Computed values

formula	symmetry	theory	remark	m_e* [mₑ]
monoclinic CdClIO2PbSr	Cm	GGA-PBEsol	-	0.70
Al4Se3S3	P1	r²SCAN	doubtful	0.30
rhombohedral BaLi4P2	R-3m	GGA-PBEsol	-	0.41
CdZnSi2As4	I-4	WC	-	0.06